DFT results

PBE0-D3(BJ)/SMD//B3LYP-D4 predicts that the solution-phase Si-Si bond oxidation of Si(OH)3-SiH3 (Si cluster model, oxidizer: H2O2, solvent: water) (3 further explicit waters, etchant at 1 mol/L, multistep oxidation) (remark: this method missed its lab check; the change with temperature is unreliable) has a log10 of the Eyring rate per bond in s⁻¹ (80 °C, 1 mol/L of etchant) of -2.0.
r²SCAN-D4/SMD//B3LYP-D4 gives the aqueous oxidation of the Si-H bond of Si(AsH2)(SiH3)(OH)-H (a cluster model of silicon with arsenic) by HO2⁻ (3 further explicit waters, etchant at 1 mol/L, multistep oxidation) (remark: this method missed its lab check; the change with temperature is unreliable) a log10 of the Eyring rate per bond in s⁻¹ (80 °C, 1 mol/L of etchant) of 7.8.
r²SCAN-D4/SMD//B3LYP-D4 gives the rupture of the Zr–O linkage of Zr(OH)3–OSi(OH)3 (a molecular model of zirconium silicate) on reaction with HCl in water (3 further explicit waters, etchant at 1 mol/L, its parts already together, a path on which the metal first binds the new group) (remark: this method missed its lab check; the change with temperature is unreliable; the vibrations don't confirm a saddle; the metal has fewer neighbors than in many solids, so may react far more easily than its film; the metal may hold too few waters; ωB97M-V's barriers on metals are below measured ones; forms with a further bridge, which can be much lower, were left out) a log10 of the Eyring rate per bond in s⁻¹ (80 °C, 1 mol/L of preassociated etchant) of 3.3.
r²SCAN-D4/SMD//B3LYP-D4 predicts that the aqueous cleavage of the Si-O bond of Si(OH)3-OSiH3 (a cluster model of SiO2) by water (helped by NH4⁺) (3 further explicit waters, etchant at 1 mol/L, associative path) (remark: this method missed its lab check; the change with temperature is unreliable) has a log10 of the Eyring rate per bond in s⁻¹ (80 °C, 1 mol/L of etchant) of -0.3.
LC-ωPBE-D3(BJ)/SMD//B3LYP-D4 gives Si–O bond cleavage in SiF3-OSi(OH)3 (a cluster model of SiO2) by aqueous F⁻ in the presence of NH4⁺ (3 further explicit waters, etchant at 1 mol/L, its parts already together, associative path) (remark: this method missed its lab check; the change with temperature is unreliable) a log10 of the Eyring rate per bond in s⁻¹ (80 °C, 1 mol/L of preassociated etchant) of 7.2.
LC-ωPBE-D3(BJ)/SMD//B3LYP-D4 predicts that Si–N bond scission by aqueous HF/H3PO4 in the SiN_x model cluster Si(NH2)3-NH2 (3 further explicit waters, etchant at 1 mol/L, its parts already together, associative path) (remark: this method missed its lab check; the change with temperature is unreliable; ωB97M-V's Si-N barriers are far below those from measured etch rates) has a log10 of the Eyring rate per bond in s⁻¹ (80 °C, 1 mol/L of preassociated etchant) of -4.1 and a log10 of the Eyring rate per bond in s⁻¹ (160 °C, 1 mol/L of preassociated etchant) of -0.7.
LC-ωPBE-D3(BJ)/SMD//B3LYP-D4 predicts that the breaking in water of the tungsten–oxygen bond of WO2(OH)-OWO2OH, a cluster mimicking WO3, by NH2OH binding through its own oxygen (3 further explicit waters, etchant at 1 mol/L, a path on which the metal first binds the new group) (remark: this method missed its lab check; the change with temperature is unreliable; rough, as its top isn't a saddle; B3LYP-D4 and ωB97M-V disagree, so the saddle may be misplaced; the metal has fewer neighbors than in many solids, so may react far more easily than its film; the metal may hold too few waters; ωB97M-V's barriers on metals are below measured ones; forms with a further bridge, which can be much lower, were left out) has a log10 of the Eyring rate per bond in s⁻¹ (80 °C, 1 mol/L of etchant) of 2.8.
r²SCAN-D4/SMD//B3LYP-D4 gives the wet-etch step in which aqueous F⁻ breaks the Si-N bond of the SiCN cluster model Si(CH3)(OH)2-NHSiH3 (3 further explicit waters, etchant at 1 mol/L, associative path) (remark: this method missed its lab check; the change with temperature is unreliable; ωB97M-V's Si-N barriers are far below those from measured etch rates) a log10 of the Eyring rate per bond in s⁻¹ (80 °C, 1 mol/L of etchant) of 1.5.
ωB97M-V/C-PCM//B3LYP-D4 gives the aqueous cleavage of the Si-O bond of SiF3-OSO2OH (a cluster model of SiO2 in sulfuric acid) by HF with H3O⁺ (3 further explicit waters, etchant at 1 mol/L, its parts already together, associative path) (remark: this method missed its lab check; the change with temperature is unreliable) a log10 of the Eyring rate per bond in s⁻¹ (80 °C, 1 mol/L of preassociated etchant) of 3.8.
LC-ωPBE-D3(BJ)/SMD//B3LYP-D4 predicts that the hydrolysis of the B–F bond in [B(OH)F2–F]⁻ by H2O in aqueous solution (3 further explicit waters, in pure water, dissociative path) (remark: this method missed its lab check; the change with temperature is unreliable; rough, as its top isn't a saddle) has a log10 of the Eyring rate per bond in s⁻¹ (80 °C, in pure water) of -2.3 and a log10 of the Eyring rate per bond in s⁻¹ (160 °C, in pure water) of -0.7.
PBE0-D3(BJ)/SMD//B3LYP-D4 gives the aqueous cleavage of the Si-N bond of Si(OH)3-NHBH2 (a cluster model of SiBN) by water (helped by H3PO4) (3 further explicit waters, etchant at 1 mol/L, direct path with no adduct) (remark: this method missed its lab check; the change with temperature is unreliable; ωB97M-V's Si-N barriers are far below those from measured etch rates) a log10 of the Eyring rate per bond in s⁻¹ (80 °C, 1 mol/L of etchant) of -3.0 and a log10 of the Eyring rate per bond in s⁻¹ (160 °C, 1 mol/L of etchant) of -1.8.
r²SCAN-D4/SMD//B3LYP-D4 predicts that Si–O bond cleavage in SiH(OSiH3)2–OSiH3 (HSQ cluster model) by H3PO4 in aqueous solution (3 further explicit waters, etchant at 1 mol/L, associative path) (remark: this method missed its lab check; the change with temperature is unreliable) has a log10 of the Eyring rate per bond in s⁻¹ (80 °C, 1 mol/L of etchant) of 0.6 and a log10 of the Eyring rate per bond in s⁻¹ (160 °C, 1 mol/L of etchant) of 0.7.
PBE0-D3(BJ)/SMD//B3LYP-D4 predicts that the bond-cleaving attack of water, assisted by ethylenediamine (en), on the Si–N bond of the Si3N4 cluster model Si(NH2)2(OH)-NHSiH3 in the aqueous phase (3 further explicit waters, etchant at 1 mol/L, associative path) (remark: this method missed its lab check; the change with temperature is unreliable; ωB97M-V's Si-N barriers are far below those from measured etch rates) has a log10 of the Eyring rate per bond in s⁻¹ (80 °C, 1 mol/L of etchant) of 2.9.
ωB97M-V/C-PCM//B3LYP-D4 gives the aqueous oxidation of the Si-Si bond of SiH(GeH3)2-SiH3 (a cluster model of SiGe) by HO2⁻ (3 further explicit waters, etchant at 1 mol/L, multistep oxidation) (remark: this method missed its lab check; the change with temperature is unreliable) a log10 of the Eyring rate per bond in s⁻¹ (80 °C, 1 mol/L of etchant) of 3.8.
LC-ωPBE-D3(BJ)/SMD//B3LYP-D4 predicts that silicon nitride Si-N scission by HF2⁻ with NH4⁺ (aqueous, cluster model Si(NH2)3-NHSiH3) (3 further explicit waters, etchant at 1 mol/L, its parts already together, associative path) (remark: this method missed its lab check; the change with temperature is unreliable; probably overstates the barrier, as another protonated group would leave first; ωB97M-V's Si-N barriers are far below those from measured etch rates) has a log10 of the Eyring rate per bond in s⁻¹ (80 °C, 1 mol/L of preassociated etchant) of 6.7.
ωB97M-V/C-PCM//B3LYP-D4 gives Sn–O bond scission in Sn(OH)3-OSn(OH)3, a molecular model of SnO2, via acidic hydrolysis with H3O⁺ in water (3 further explicit waters, etchant at 1 mol/L, hydrolysis) (remark: this method missed its lab check; the change with temperature is unreliable; the metal has fewer neighbors than in many solids, so may react far more easily than its film; the metal may hold too few waters; ωB97M-V's barriers on metals are below measured ones; forms with a further bridge, which can be much lower, were left out) a log10 of the Eyring rate per bond in s⁻¹ (80 °C, 1 mol/L of etchant) of 4.7 and a log10 of the Eyring rate per bond in s⁻¹ (160 °C, 1 mol/L of etchant) of 6.1.
ωB97M-V/C-PCM//B3LYP-D4 predicts that Si–N bond cleavage in the silicon oxynitride cluster model Si(OSiH3)3-NHSiH3 by HF in aqueous solution (3 further explicit waters, etchant at 1 mol/L, associative path) (remark: this method missed its lab check; the change with temperature is unreliable; ωB97M-V's Si-N barriers are far below those from measured etch rates) has a log10 of the Eyring rate per bond in s⁻¹ (80 °C, 1 mol/L of etchant) of 1.4.
r²SCAN-D4/SMD//B3LYP-D4 predicts that peracetic acid (PAA) oxidation of the Si–Si bond of the Si model cluster SiF3–SiH3 in aqueous solution (3 further explicit waters, etchant at 1 mol/L, multistep oxidation) (remark: this method missed its lab check; the change with temperature is unreliable) has a log10 of the Eyring rate per bond in s⁻¹ (80 °C, 1 mol/L of etchant) of 7.2.
PBE0-D3(BJ)/SMD//B3LYP-D4 predicts that the H3O⁺-assisted aqueous reaction of HF with the low-k SiOCH model cluster Si(CH3)(OH)2-OSiH3 that breaks the Si–O bond (3 further explicit waters, etchant at 1 mol/L, its parts already together, associative path) (remark: this method missed its lab check; the change with temperature is unreliable) has a log10 of the Eyring rate per bond in s⁻¹ (80 °C, 1 mol/L of preassociated etchant) of 1.7.
r²SCAN-D4/SMD//B3LYP-D4 gives Si–O bond cleavage in Si(OH)2F-OSi(OH)3 (a cluster model of SiO2) by HF in aqueous solution (3 further explicit waters, etchant at 1 mol/L, associative path) (remark: this method missed its lab check; the change with temperature is unreliable) a log10 of the Eyring rate per bond in s⁻¹ (80 °C, 1 mol/L of etchant) of 6.2.
PBE0-D3(BJ)/SMD//B3LYP-D4 predicts that Ge–Sn hydrolysis (cluster: GeF3-SnH3, model for: GeSn, reagent and solvent: water) (3 further explicit waters, in pure water, associative path) (remark: this method missed its lab check; the change with temperature is unreliable) has a log10 of the Eyring rate per bond in s⁻¹ (80 °C, in pure water) of -12.8 and a log10 of the Eyring rate per bond in s⁻¹ (160 °C, in pure water) of -9.9.
r²SCAN-D4/SMD//B3LYP-D4 gives the reaction of aqueous HF plus H3O⁺ that breaks the Zr–N bond in a ZrF3-NHZr(OH)3 cluster representing the oxidized surface of zirconium nitride (3 further explicit waters, etchant at 1 mol/L, its parts already together, a path on which the metal first binds the new group) (remark: this method missed its lab check; the change with temperature is unreliable; the metal has fewer neighbors than in many solids, so may react far more easily than its film; the metal may hold too few waters; ωB97M-V's barriers on metals are below measured ones; forms with a further bridge, which can be much lower, were left out) a log10 of the Eyring rate per bond in s⁻¹ (80 °C, 1 mol/L of preassociated etchant) of 3.9.